- bare W(110), reaction [C4H9S]* + Zr(NMe2)4 → NMe2* + [C4H9S]Zr(NMe2)3 (Zr(NMe2)4 = tetrakis(dimethylamido)zirconium) at a full inhibitor layer of butanethiol (bound by BuSH → C4H9S* + ½ H2; 6.1 per nm²), less one molecule per cell,, 1.48 nm² cell: rev-vdW-DF2//r2SCAN+rVV10 (remark: not checked against measurements; from a constrained structure, not a true saddle; the reference layer relaxed to a lower form) transition-state energy (relative to the separated reactants) 5.00 eV, activation barrier (from the adsorbed state) 5.59 eV